First-principles data

PBE+D3(BJ) gives rock-salt NaBr (space group Fm-3m) an average electronic part of the relative permittivity of 2.919, a polarization-averaged long-wavelength refractive index of 1.708 and a signed birefringence (n_ε − n_ω) of 0.000. When it is measured, the electronic permittivity is 2.6 (table mostly at 300 K) and the refractive index is 1.641 (NaCl type, at 589 nm, 291 K). DFT-PBEsol predicts that orthorhombic ordered Ga0.75Al0.25P (space group Amm2) has an average electronic part of the relative permittivity of 10.04 and a polarization-averaged long-wavelength refractive index of 3.169. DFT (r2SCAN) predicts that monoclinic Bi4O4I3Br (space group Pm) has an average electronic part of the relative permittivity of 6.496 and a polarization-averaged long-wavelength refractive index of 2.549. DFT-PBEsol predicts that tetragonal ordered SrTe0.5Se0.5 (space group P4/mmm) has an average electronic part of the relative permittivity of 5.862 and a polarization-averaged long-wavelength refractive index of 2.421.